| Compound | System | Method | Remark | Result |
|---|---|---|---|---|
| interstitial C at the asymmetric 48.9° grain boundary (1 -4 0)/(-10 -2 7) (Σ51) in bcc Mo | site ranked 117 of 123 from the most stable by a learned potential, 0.81 solute atoms per nm² | LAK + Landauer transport | the same calculation in r2SCAN missed its lab check on pure metals' clean boundaries | specific resistance added to the clean boundary's 0.043 fΩ m²; specific resistance 1.11 fΩ m²; mean electron reflection probability (incident from the (1 -4 0) grain) 57.4 %; mean electron reflection probability (incident from the (-10 -2 7) grain) 55.4 %; Landauer conductance per area 0.5088 ×10¹⁵ S/m² |
| substitutional Al on Ni sites at the Σ3 (111)[1-10] STGB in CsCl-structured NiAl | solute coverage 7.04 atoms/nm² | LAK + Landauer transport | the same calculation in r2SCAN missed its lab check on pure metals' clean boundaries; may not be converged | specific resistance added to the clean boundary's 0.789 fΩ m²; specific resistance 1.51 fΩ m²; mean electron reflection probability 61.9 %; Landauer conductance per area 0.4107 ×10¹⁵ S/m² |
| O at the (20-21)[1-210] symmetric tilt grain boundary in hcp Ru | interstitial solute, N/A = 4.18 nm⁻² | r2SCAN + Landauer transport | this method missed its lab check on pure metals' clean boundaries; may not be converged | specific resistance added to the clean boundary's 0.143 fΩ m²; specific resistance 0.609 fΩ m²; mean electron reflection probability 47.7 %; Landauer conductance per area 0.7841 ×10¹⁵ S/m² |
| Mg at the Σ5 (310)[001] symmetric tilt grain boundary in fcc Cu | substituting for Cu, 1.24 solute atoms per nm² | LAK + Landauer transport | the same calculation in r2SCAN missed its lab check on pure metals' clean boundaries; may not be converged | specific resistance added to the clean boundary's -0.006 fΩ m²; specific resistance 0.151 fΩ m²; mean electron reflection probability 14.7 %; Landauer conductance per area 0.9737 ×10¹⁵ S/m² |